crystal; system; functional; remark; result
Fe on Ga's site near the interface of SiO2 on the polar faces of GaN; 3.2 Å into the GaN from interface 1, the Ga face, (0001), of GaN against SiO2; r²SCAN; "one site in one model; one charge is only metastable"; E(+1/0) − EV, with EV of GaN -0.09 eV
an N vacancy with added H near the interface of Al2SiO5 on GaN(0001); 0.8 Å into the GaN from interface 2, the N face, (000-1), of GaN against Al2SiO5; HSE06; "one site in one model; a metastable level; includes a wider rearrangement of the stack; its depth differs with its charge; this method missed its lab check"; E(+1/0) − EV, with EV of GaN 1.66 eV
oxygen vacancy (V_O) in the vicinity of the Al2O3/GaN(0001) interface; 4.8 Å into the amorphous Al2O3 from interface 1, the Ga face, (0001), of GaN against Al2O3; TASK; "one site in one model; a lower state of another sort isn't counted; a lower structure may be missing; the same calculation in HSE06 missed its lab check"; E(+2/0) − EV, with EV of GaN 1.43 eV
N dangling bond (backed by two Si) with O in place of the N near the interface of Si3N4 on the polar faces of GaN; 2.5 Å into the amorphous Si3N4 from interface 2, the N face, (000-1), of GaN against Si3N4; TASK; "one site in one model; one charge is only metastable; the same calculation in HSE06 missed its lab check"; E(-1/-2) − EV, with EV of GaN 3.61 eV
Ga vacancy with added 2 H near the interface of pseudomorphic Al0.25Ga0.75N on GaN(0001); 4.2 Å into the Al0.25Ga0.75N from interface 1, the Ga face, (0001), of GaN against Al0.25Ga0.75N; r²SCAN; "one site in one model; a broken-symmetry spin state; the same calculation in HSE06 missed its lab check"; E(+1/0) − EV, with EV of GaN 0.07 eV
Ga vacancy point defect near the junction of GaN(0001) and Al0.5Ga0.5N lattice-coherent with it in the plane; 4.1 Å into the Al0.5Ga0.5N from interface 1, the Ga face, (0001), of GaN against Al0.5Ga0.5N, at a site bonded to 4 N; TASK; "one site in one model; one charge is only metastable; the defect moves or rebonds away from this site; the same calculation in HSE06 missed its lab check"; E(+3/0) − EV, with EV of GaN -0.06 eV
near-interface V_Ga at HfO2/GaN(0001); 0.9 Å into the GaN from interface 1, the Ga face, (0001), of GaN against HfO2, at a site bonded to 3 N + 1 O; HISS; "one site in one model; a metastable level in HSE06; the defect moves or rebonds away from this site; includes a wider rearrangement of the stack; not converged with the cell's size; the same calculation in HSE06 missed its lab check"; "E(+3/-2) − EV, with EV of GaN 2.23 eV; E(+1/0) − EV, with EV of GaN 3.16 eV"